Computed values

BaAsF [Cmcm], +1% biaxial strain parallel to (001) by HSEsol+SOC -> energy relative to the unstrained cell 1.608 meV/atom, mean in-plane stress, positive in tension 1.037 GPa
TiRe3S5Te3 [P3m1] by rVV10 -> density of states within about 0.4 eV of the Fermi level 0.852 states/eV per atom, shear modulus (Hill average) 13.26 GPa, Young's modulus (Hill average) 35.99 GPa, elastic constant C11 70.98 GPa, elastic constant C12 49.45 GPa, elastic constant C13 22.98 GPa
In6CuCo2Pd3 [R-3] by SevenNet-l3i5 (machine-learned potential) -> elastic constant C44 40.59 GPa, Poisson's ratio (Hill average) 0.431
dicalcium nitride hydride [P-3m1] by HSE06 -> lowest optical phonon at the zone centre (negative if imaginary) 144.2 cm⁻¹
GaAlIn2S4 [I-42m], in the In2AlGaSe4 lattice by r²SCAN -> calculated band gap 0.00 eV
Ni2SnSb [R-3m] by r²SCAN (remark: doubtful: it relaxed to a cell whose proportions differ from the given one's by over 8%; without LO-TO splitting) -> highest zone-center phonon frequency 165 cm-1
strontium aluminum niobate [I4/m], under uniaxial strain of -1.2% in the [110] direction by MACE-MPA-0+D3(BJ) (machine-learned potential) -> energy relative to the unstrained cell 1.311 meV/atom, uniaxial stress, positive in tension -2.974 GPa
Sc2Zn [Cmcm] by r²SCAN -> lattice constant a 3.385 Å, lattice constant b 15.12 Å, lattice constant c 4.799 Å, density 4.199 g/cm³, mean distance to the nearest neighbour 2.851 Å
AlAgMg2Se4 [I-42m], +0.8% biaxial strain parallel to (001) by r²SCAN (remark: without LO-TO splitting) -> highest zone-center phonon frequency 352 cm-1
LiNaSeO4 [F-43m] by HSE06 -> calculated band gap 5.22 eV
NbHf [Fd-3m] by HSE06 -> formation energy 0.18 eV/atom
zinc-blende BeSe [F-43m], at 10 GPa by PBEsol+D3(BJ) -> volume 14.8 Å³/atom
HfZrPb2O6 [R3m] by r²SCAN -> mean electron effective mass 0.37 m_e
rock-salt hafnium(III) nitride [Fm-3m], under uniaxial strain of -1.2% in the [111] direction by PBEsol+SOC -> density of states within about 0.2 eV of the Fermi level 0.291 states/eV per atom, mean Fermi velocity 10.95 10⁵ m/s, energy relative to the unstrained cell 1.773 meV/atom, uniaxial stress, positive in tension -4.074 GPa
NaSbSe2 [R-3m], (11-20) in-plane biaxial strain of +1.5%, no out-of-plane cell relaxation by PET-OMat-S (machine-learned potential) (remark: without LO-TO splitting) -> highest zone-center phonon frequency 176 cm-1
Ta2BaF6 [P-31m], in the BaV2F6 lattice by r²SCAN -> calculated band gap 0.00 eV
trimanganese silicide [Fm-3m], under uniaxial strain of -2.4% in the [001] direction by HSE06 -> calculated band gap 0.00 eV; vs measured: unstrained Mn3Si (Fm-3m): band gap 0 eV (metallic, no gap)
TiHfCN [I41md] by PBEsol -> calculated band gap 0.00 eV
Zn5Cd3S8 [P3m1] by PET-OMat-S (machine-learned potential) (remark: without LO-TO splitting) -> highest zone-center phonon frequency 325 cm-1
HgMgS2 [P3m1] by TASK -> hole mass (harmonic mean over directions) 0.532 m_e
K2MgH3F [Immm], +2% biaxial strain in the (001) plane, other dimensions held by DD-PBE0 -> calculated band gap 6.30 eV
Mo5W [C2/m] by PET-OMat-S (machine-learned potential) -> volume 15.9 Å³/atom
MgPd2Cd3 [P6/mmm] by PET-OMat-S (machine-learned potential) -> volume 21.0 Å³/atom
AlInCaGe2 [P3m1] by r2SCAN+SOC -> formation energy -0.39 eV/atom